crystal & case & method & remark & change in the electrostatic potential discontinuity, top-side minus bottom-side vacuum [mV] & switchable P_2D (half the absolute change in vertical dipole per area) [pC/m] \\
\hline
antiparallel MgBr$_{2}$ bilayer undergoing an interlayer translation from the AbC AcB to the AbC BaC registry & site order: bottom to top, uppercase = anion & HSE06-D3(BJ) on r²SCAN+rVV10 geometries & not checked against measurements & 8.6 & 0.038 \\
antiparallel bilayer of H-WTe2 on ZrS2 sliding from AbC AcA to AbC BaB stacking & stacking order: bottom → top, anions: uppercase, in-plane lattices: strained to match & rev-vdW-DF2 & not checked against measurements; rough, as the gap is nearly or fully closed & -70.8 & 0.313 \\
a bilayer of ZrSSe (S-Zr-Se from the bottom) on ZrS2 sliding from AbC AbC to AbC BcA stacking & sites lettered from the bottom, anions in capitals, strained to a common lattice & HSE06-D3(BJ) on r²SCAN+rVV10 geometries & not checked against measurements & -6.3 & 0.028 \\
bilayer of SnSSe (S-Sn-Se from the bottom) sliding from AbC AcB to AbC BaC stacking & site order: bottom to top, uppercase = anion & HSE06-D3(BJ) on r²SCAN+rVV10 geometries & not checked against measurements & -25.6 & 0.113 \\